Simulation summary

Crystal	Symmetry	Functional	Remark	Bulk modulus [GPa]
hexagonal Mo4Co3	P6/mmm	HSE06	-	295
orthorhombic Nb6Ag3Hg	Amm2	PBEsol	-	160
orthorhombic Mg5Rh6Te	Cmmm	PBEsol	-	140
Pt7Ag4	C2/m	PET-OMAD-S (machine-learned potential)	-	194
Cd5S3SeTe	Imm2	Stillinger-Weber (force field)	-	55
trigonal Co4Pd3	P3m1	MACE-MPA-0 (machine-learned potential)	-	174
monoclinic Cu2HgSnSe2Te2	C2	PET-OMAD-S (machine-learned potential)	-	53
orthorhombic Sn3Si6C	Imm2	PET-MAD-S 1.6 (machine-learned potential)	-	78
monoclinic Sn2GeSi3N8	Cc	PBEsol	-	171
PdNiAuIn2	P3m1	PBEsol	-	123
CrZrCN	R3m	PET-OMat-S (machine-learned potential)	not the ground state	232
monoclinic Ba2MgB2S6	C2/m	PET-MAD-S 1.6 (machine-learned potential)	-	44